DFT results

Task: estimate the B3LYP-D4/C-PCM result for Si–O bond cleavage by aqueous F⁻ in the low-k organosilicate cluster model Si(CH3)3-OH (3 further explicit waters, etchant at 1 mol/L, associative path) (remark: this method missed its lab check).
Answer: Gibbs energy rise at 25 °C (between the two points that set ωB97M-V's barrier) 103.9 kJ/mol

Q: What does r²SCAN give for a free-standing 1.01 nm diameter [100] nanowire of TaAs (No. 109) (16 atoms per repeat, as Ta8As8, 300 K, current along the wire) (remark: not checked against measurements; partly reconstructed from the ideal cut)?
A: The ballistic conductance (Fermi level shifted by -0.2 eV) is 2.80 G₀, the ballistic conductance (Fermi level shifted by -0.1 eV) is 2.06 G₀, the ballistic conductance (Fermi level shifted by +0.1 eV) is 2.41 G₀ and the ballistic conductance (Fermi level shifted by +0.2 eV) is 2.37 G₀.

Task: estimate the r²SCAN with a full core hole result for an O atom (of a hydroxyl; neighbours Ga at 1.90 Å (which has 4 O), In at 2.29 Å (5 O); H at 0.985 Å; 0.98 Å from the defect) at interstitial H (charge +1; as a hydroxyl; nearest metals Ga at 2.4 Å, Zn at 2.5 Å, In at 2.7 Å, Ga at 2.8 Å and In at 3.1 Å) in amorphous InGaZnO4 (1 eV broadening, energy scale calibrated to ZnO's measured peak) (remark: such values missed their lab check; a learned potential made the glass).
Answer: onset of the O K-edge absorption (where the cross-section reaches 0.25 Mb) 533.31 eV, centroid of the O K-edge absorption (over 528 to 548 eV) 539.31 eV, peak energy of the O K-edge absorption (1st of 2 peaks) 534.7 eV and peak energy of the O K-edge absorption (2nd of 2 peaks) 538.5 eV

Q: What does PBEsol ΔSCF on r²SCAN+rVV10 geometries give for a C atom (in C10H10Ru; bonded to H and 2 C, and to Si of the surface) of reacted RuCp2 (rearranged) on clean NiSi(010) (Pnma setting, b the shortest axis) (coverage 0.89 per nm²) (remark: its lab check passed, but had no case like this; the thin slab distorts; the surface is metastable, as it has a lower form; other products may be lower)?
A: The core-level C 1s binding energy (from the Fermi level, calibrated to one measured line) is 284.55 eV.

Task: estimate the ωB97X-D3(BJ) result for the transition state of the gas-phase oxygen transfer RhCl3 + N2O → RhOCl3 + N2 (singlet path).
Answer: magnitude of the imaginary frequency 725 cm-1 and total Hirshfeld charge on the first reactant's atoms -0.04 e

Task: estimate the r²SCAN+rVV10 with HSE06 band edges result for an antimony dopant on a molybdenum site (SbMo) in 3R-MoS2 (with the pure elements as reservoirs) (remark: not checked against measurements).
Answer: formation energy with Fermi level in mid gap 5.36 eV and most stable charge with Fermi level in mid gap -1 e

Task: estimate the r²SCAN+rVV10 result for wurtzite AlN alloyed with Mg and Ta at 16.7% and 8.33% of the cation sites, respectively ((0001) film at 0% biaxial strain, one quasi-random Al36Mg8Ta4N48 cell, lowest unconstrained path found for polarization reversal in 48 formula units).
Answer: volume per cation site (at the transition state) 22.26 Å³, c/a ratio (at the transition state) 1.599 and computed band gap (at the transition state) 2.2 eV

Task: estimate the GGA-PBEsol result for wurtzite AlN alloyed with Zn and Sn at 4.17% and 4.17% of the cation sites, respectively (stress-free, one quasi-random Al44Zn2Sn2N48 cell, single domain) (remark: not checked against measurements).
Answer: piezoelectric constant e33 1.55 C/m², piezoelectric constant e31 -0.63 C/m², piezoelectric constant e15 -0.36 C/m² and piezoelectric constant e31,f of a clamped film -1.11 C/m²

Q: What does PBE0-D3(BJ) give for gaseous [MoI5]2 (remark: a ground state's spin is unsure)?
A: The dipole moment is 0.02 D, the HOMO energy is -6.96 eV, the computed HOMO-LUMO gap is 1.71 eV, the zero-point energy is 18.5 kJ/mol, the standard entropy at 298 K is 764 J/(mol K) and the harmonic wavenumber of the strongest infrared band is 240 cm-1.

Task: estimate the transition-state theory on HSE06-D3(BJ)//r²SCAN+rVV10 result for tetrakis(tert-butoxo)hafnium adsorbed on a full inhibitor layer of butylphosphonic acid (bound by BuPO3H2 + OH* → PC4H10O3* + H2O; 3.4 per nm²), less one molecule per cell, on amorphous SiO2 surface bearing 4.1 OH groups per nm² (1.45 nm² cell, gas at 10 Pa) (remark: not checked against measurements; one patch of a glass that a learned potential made; the slab has a lower form; with estimated vibrations).
Answer: log10 of the equilibrium fractional coverage by the intact molecule, ignoring reactions (250 °C) -11.9

Task: estimate the r²SCAN+rVV10 result for the etch step *MoOCl3 + *Cl → MoOCl4(g) (the Mo is an adatom, and takes Cl from the terrace) on Mo(110) with 5.4 Cl/nm² on the terrace (1.12 nm² cell) (remark: not checked against measurements; the saddle may be that of another motion).
Answer: activation barrier 0.89 eV, reverse barrier (from the adsorbed products) 0.07 eV and overall barrier (largest rise from any state to a later one, desorption included) 6.34 eV

Q: What does r²SCAN with semicore states give for a Ga atom (bonded to 4 O at 1.80 to 1.90 Å) (the lower in coupling of 2 such) in a-In–Ga–Zn–O with cation ratio In:Ga:Zn = 2:3:1 (defect-free, quenched sample 1) (remark: such values missed their lab check; a learned potential made the glass)?
A: The quadrupole coupling C_Q of ⁷¹Ga is -21.2 MHz.

Q: What does LAK give for orthorhombic Y3Ge5 (r2SCAN structure, axes a < c < b)?
A: The mean Fermi velocity is 4.55 ×10⁵ m/s.

Q: What does HISS give for O interstitial in 1:4:1 (In:Ga:Zn) amorphous In-Ga-Zn oxide (at a site where it rests at charge 0 as a peroxide ion, with O bonded to In at 2.19 Å, In at 2.19 Å, and O bonded to Ga at 1.87 Å, In at 2.27 Å) (remark: a learned potential made the glass; not checked against measurements, and a related check on crystals missed; a single hole may be bound too weakly; one site in one model; includes a lasting rearrangement of the glass; a lower form of another sort isn't counted)?
A: The transition level below conduction band (0/-1) is 1.29 eV, the transition level below conduction band (-1/-2) is 2.24 eV, the transition level above valence band (0/-1) is 2.46 eV and the transition level above valence band (-1/-2) is 1.51 eV.

Q: What does ωB97M-V/C-PCM//B3LYP-D4 give for Si–H oxidation in Si(SiH3)(OH)2–H (Si model cluster) by HO2⁻(aq) (3 further explicit waters, etchant at 1 mol/L, multistep oxidation) (remark: this method missed its lab check)?
A: The Gibbs energy of the reactant complex relative to the separated reactants (25 °C) is -22.0 kJ/mol, the Gibbs energy of the first transition state relative to the separated reactants (Si-O forms, 25 °C) is 7.4 kJ/mol, the Gibbs energy of the intermediate relative to the separated reactants (adduct, 25 °C) is -15.2 kJ/mol, the Gibbs energy of the second transition state relative to the separated reactants (H-O forms, Si-H breaks, O-O breaks and H transfer, 25 °C) is 37.2 kJ/mol and the Gibbs energy of the product complex relative to the separated reactants (25 °C) is -465.6 kJ/mol.

Q: What does RPBE//r²SCAN+rVV10 give for the reaction Rh(hfac)* → Rh(hfac)(g) at the added Rh atom (originally bonded to 3 Rh) on adatom on Rh(111) (1.55 nm² cell) (remark: not checked against measurements; a structure isn't fully relaxed; another spin state is close in energy; its electronic state is in doubt; r2SCAN+rVV10's magnetism here may be an artefact)?
A: The desorption energy of the etch product is 1.30 eV.